Computed values

HSE06 + transition-state theory with a kT/h prefactor run on Ge DB (Si3≡Ge•) near the relaxed-Si₀.₇₅Ge₀.₂₅(001)/SiO₂ interface, 0.5 Å into the Si0.75Ge0.25 from interface 2, total charge 0, reaction: Ge• + HF → Ge-F + H (remark: one path at one site in one model; not checked against measurements) finished: log10 of the zero-point-corrected forward rate per second (at 125 °C) = -10.5, log10 of the zero-point-corrected forward rate per second (at 400 °C) = -0.7, log10 of the zero-point-corrected reverse rate per second (at 125 °C) = 7.1, log10 of the zero-point-corrected reverse rate per second (at 400 °C) = 9.7
LC-ωPBE-D3(BJ)/SMD//B3LYP-D4 run on NH₃-aided breaking of the Si-Si bond by H2O under aqueous conditions in silicon modeled as the cluster SiH(OH)₂-SiH₃, 3 additional explicit water molecules, 1 M etchant, associative mechanism (remark: this method missed its lab check) finished: Gibbs energy barrier at 25 °C (largest rise from the reactants or any minimum reached first) = 64.0 kJ/mol, log10 of the Eyring rate per bond in s⁻¹ (25 °C, 1 mol/L of etchant) = 1.6
DD-RSH-CAM run on HZO (#4), Pt_Hf, alloy with ordered site occupancies finished: lowest stable charge = -4 e
DD-r2SCAN run on alpha-aluminum oxide, Ga_Al–V_O center, M_tot = 0 μ_B at q = 0, M_tot = 1 μ_B at q = -1 (remark: such barriers missed their lab check, and real ones can be far lower) finished: Marcus capture barrier (electron capture at charge 0) = 0.00 eV
DD-PBE0 on HSE06 geometries run on β-silicon carbide, B_C–P_Si center, 3C polytype, charge +1, spin 1/2, about Cs symmetry, nucleus: P with 3 C at 1.83 Å and 1 B at 1.86 Å, part of the defect, 1.86 Å from the atom with the most spin (remark: probably depends on the cell's size) finished: net spin on the atom (in its Voronoi cell) = 0.005 electrons
RPBE//rev-vdW-DF2 run on CH₃CH₂CH* dissociation to CH₃CH₂C* + H* on the Ti₅Si₃(0001) surface exposing both Si and Ti (remark: not checked against measurements; the program warned about an electronic state) finished: reaction energy (each species adsorbed separately) = -1.01 eV
r2SCAN+rVV10 run on hydroxylated monoclinic HfO2(-111), with 2.3 terminal OH and 2.3 bridging OH per nm², reaction O-H* + Mn(EtCp)2 → O-Mn(EtCp)* + EtCpH (first ligand exchange), 1.31 nm² cell (remark: a bond of the adsorbed molecule has already changed; the gas's spin state is unsure) finished: zero-point correction to the adsorption energy before reaction = 0.02 eV
DD-PBE0 on r2SCAN+rVV10 geometries run on Ti-doped rock-salt MgO (1 Ti replacing Mg, 1 Mg vacancy, 16 formula units), most stable of the configurations tested, unstressed I4/mmm structure (remark: not checked against measurements) finished: calculated band gap = 6.21 eV
harmonic transition-state theory on optB88-vdW//rev-vdW-DF2 run on bond scission RuO₄* → RuO₃* + O* on Ru/Si-terminated CsCl-structure RuSi(110) bearing 16.5 Ru per nm², simulation cell of 0.97 nm² in the surface plane (remark: the same calculation in rev-vdW-DF2 missed its lab check on clean surfaces' barriers; the surface itself rearranges; the program warned about an electronic state; may be too fast, as any rise to the separated fragments isn't counted) finished: log10 of the reaction probability per collision from the gas (300 °C) = 0.0
DD-PBE0 on HSE06 geometries run on alpha-quartz germania, N_O–Hᵢ center, charge +1, spin 1/2, about C1 symmetry, nucleus: O with 2 Ge at 1.73 to 1.75 Å, 2.77 Å from the atom with the most spin finished: isotropic ¹⁷O hyperfine coupling a = -5.45 MHz, axial ¹⁷O hyperfine coupling b (A∥ = a + 2b) = -3.93 MHz, quadrupole coupling eQVzz/h of ¹⁷O = -7.55 MHz, net spin on the atom (in its Voronoi cell) = 0.018 electrons
HSE06 run on InAl₃As₄ (#215), Pt_Al, alloy with ordered site occupancies finished: distance from the Pt atom to its nearest neighbour, As (charge +1) = 2.43 Å, displacement of the Pt atom from the lattice site (charge +1) = 0.07 Å, distance from the Pt atom to its nearest neighbour, As (charge 0) = 2.43 Å, displacement of the Pt atom from the lattice site (charge 0) = 0.12 Å, distance from the Pt atom to its nearest neighbour, As (charge -1) = 2.44 Å, displacement of the Pt atom from the lattice site (charge -1) = 0.00 Å
r²SCAN run on MgO (Fm-3m), C on O's site, charge +4, C3v symmetry, local vibrational mode: the 2nd highest of 2, 2-fold degenerate finished: share of the mode's kinetic energy (on the defect's C) = 0.66, share of the mode's kinetic energy (on an O 1.47 Å from the defect's C, the highest in share of 3 such) = 0.06, share of the mode's kinetic energy (on an O 1.47 Å from the defect's C, the 2nd highest in share of 3 such) = 0.06, share of the mode's kinetic energy (on an O 1.47 Å from the defect's C, the 3rd highest in share of 3 such) = 0.06, share of the mode's kinetic energy (on a Mg 2.14 Å from the defect's C, the highest in share of 3 such) = 0.03, share of the mode's kinetic energy (on a Mg 2.14 Å from the defect's C, the 2nd highest in share of 3 such) = 0.03
rev-vdW-DF2 run on a-InGaZnO₄ surface at a coverage of 6.9 OH/nm², band of the bend of OH bonded to Ga (mixed with the bend of OH bonded to two Zn; the higher in wavenumber of 2 such; one mode per cell) at the reacting site after the step O-H* + AlMe3 → O-AlMe2* + CH4, lateral cell size 1.2 nm² (remark: not checked against measurements; one small patch, and a learned potential made the glass; the product may have lower forms) finished: infrared intensity (per cell, field normal to the surface) = 2.2 km/mol
rev-vdW-DF2 run on hydroxylated bixbyite-type In₂O₃(111) (3.4 bridging OH nm⁻²), band of the antisymmetric Hf-Cl stretch of Cl bonded to Hf (mixed with the antisymmetric In-O stretch of O bonded to Hf and three In; the higher in wavenumber of 2 such; one mode per cell) at the reacting site after the step O-H* + HfCl4 → O-HfCl3* + HCl, lateral cell size 1.8 nm² (remark: not checked against measurements; noisy force constants; the product may have lower forms; less sure, as it couples to atoms that were held) finished: infrared intensity (per cell, field normal to the surface) = 0.0 km/mol
HSE06 on r2SCAN geometries run on Si-substituted GaSb (F-43m, Sb-site dopant fraction 6.25%, dopant concentration 1.1×10²¹ cm⁻³), periodic impurity array (q = 0), undoped r2SCAN+rVV10 latt. params., w/o SOC (remark: this method missed its lab check) finished: rise of the absorption edge = 0.661 eV, optical effective mass of the holes = 0.351 m_e, unscreened plasma energy = 2.08 eV
r²SCAN run on Cl grain boundary diffusion along the Σ9 (114)[11̄0] symmetric tilt boundary in fcc Cu (remark: this method missed its lab check) finished: activation energy including any defect formation (along [1-10]) = 1.04 eV, activation energy including any defect formation (along [22-1]) = 1.41 eV